Computed values

* clean ruthenium (0001) surface, tricarbonyl(trimethylenemethane)ruthenium adsorbed on a full inhibitor layer of FC6H4NH2 (bound by FC6H4NH2 → C6H5NF* + ½ H2; 2.5 per nm²), less one molecule per cell,, A = 1.57 nm² per cell: r2SCAN+rVV10 (remark: it binds more strongly between the inhibitors) d_min(C_molecule–Ru_surface) 2.44 angstrom, vertical position of the precursor's Ru atom relative to the topmost non-hydrogen atom of the unperturbed layer, positive above 1.3 angstrom, net molecular charge in the adsorbed state (Bader partitioning) -0.12 e